DFT results

formula  symmetry  case  functional  remark  result  experiment
tetragonal Ag1 Cr1 Ni2  #123  P = 2.5 GPa  r2SCAN+SOC  -  calculated VBM–CBM gap 0.00 eV  -
hexagonal S1 Zn1  #186  P = 10 GPa  DFT-PBEsol  -  total (electronic + ionic) dielectric constant 8.1  S1 Zn1 (sphalerite, F-43m) at ambient pressure: static permittivity 8.3 (at 10^12 Hz)
orthorhombic Bi1 P1 Zn1  #24  -  hybrid DFT (HSE06)  without LO-TO splitting  ω<sub>max</sub>(Γ) 337 cm^-1  -
cubic CdO<sub>2</sub>  -  -  vdW-DF-C09  -  volume per atom 12.5 Å³/atom  -